{"formula": "IrPtSi", "sg": "F-43m", "xc": "vdW-DF3-opt1", "density of states within about 0.4 eV of the Fermi level [states/eV per atom]": 0.320}
{"formula": "La3RhAl3Ge2", "sg": "P-62m", "xc": "HSE06", "remark": "doubtful: it includes the strain energy of another functional's geometry", "formation energy [eV/atom]": -0.9}
{"formula": "Ti2MoFe", "sg": "P4/mmm", "case": "(1 1 0) surface, 8.5 Å thick layer", "xc": "HSE06", "remark": "doubtful: it includes the strain energy of another functional's geometry", "surface energy [J/m2]": 2.8}
{"formula": "Fe5Ge", "sg": "P-3m1", "case": "(11-20) surface, 4.0 Å thick layer", "xc": "PBEsol", "surface energy [J/m2]": 2.4}
{"formula": "In2Ga2Se5Te", "sg": "Cm", "case": "sheet, 1 layer", "xc": "HISS", "remark": "doubtful", "ionization potential [eV]": 6.4}
{"formula": "TaNbMo2C3", "sg": "R3m", "case": "neutral point defect V_Mo (3-fold site), vs. pure elements, 28 atoms/cell", "xc": "PBEsol", "formation energy [eV]": 2.3}
{"formula": "YScCu2O2Se2", "sg": "P4mm", "case": "neutral point defect V_Se (site 1 of 2), vs. pure elements, 32 atoms/cell", "xc": "PET-OMat-S (machine-learned potential)", "formation energy [eV]": 2.0}
{"formula": "bcc tantalum", "xc": "HISS", "theoretical band gap [eV]": 0.0, "observed": "band gap = 0 eV (a metal, no gap)"}